Simulation summary

Compound & Space group & Case & Method & Remark & Result \\
\hline
gaseous P(OEt)2 & - & name: diethoxophosphorus & G0W0@ωB97X-D3(BJ)//ωB97X-D3(BJ) & not checked against measurements & binding energy of occupied level 13, counted from the highest, with levels of like energy grouped 15.1 eV; binding energy of occupied level 14, counted from the highest, with levels of like energy grouped 16.2 eV; binding energy of occupied level 15, counted from the highest, with levels of like energy grouped 16.8 eV; binding energy of occupied level 16, counted from the highest, with levels of like energy grouped 17.2 eV; binding energy of occupied level 17, counted from the highest, with levels of like energy grouped 18.9 eV; binding energy of occupied level 18, counted from the highest, with levels of like energy grouped 19.1 eV \\
a bilayer of α-In2Se3-type Al2Se3 (fourfold side down) on α-In2Se3-type Al2Se3 (fourfold side up) in AcBbA CbBaC stacking & - & sites lettered from the bottom, anions in capitals & HSE06 on r2SCAN+rVV10 geometries & not checked against measurements & computed E$_{gap}$ 2.3 eV \\
the reaction CH3* → CH2* + H* on Al/Ir-terminated IrAl(110) precovered with 7.8 CH3 per nm² & - & 1.02 nm² cell & r2SCAN+rVV10//rev-vdW-DF2 & the same calculation in rev-vdW-DF2 missed its lab check on clean surfaces' barriers & forward barrier E$_a$,fwd, referenced to the adsorbed reactant 0.65 eV; transition-state energy relative to the separately adsorbed products 1.18 eV; E$_{TS}$(covered) − E$_{TS}$(clean), both relative to the gas phase 1.17 eV \\
silicon carbide (SiC) & F-43m & F_i at the C-terminated core of the 90° Shockley partial, Burgers vector 1/6⟨112⟩, line along ⟨110⟩, glide plane (111), core structure: glide set, with the double-period reconstruction, one defect per 12.3 Å of line & HSE06 on r2SCAN geometries & the same calculation in r2SCAN missed its lab check in Si & defect–dislocation interaction energy, attraction counted as positive, Fermi energy 0.55 eV above the valence band edge 2.97 eV; defect–dislocation interaction energy, attraction counted as positive, Fermi energy 2.23 eV above the valence band edge 2.27 eV \\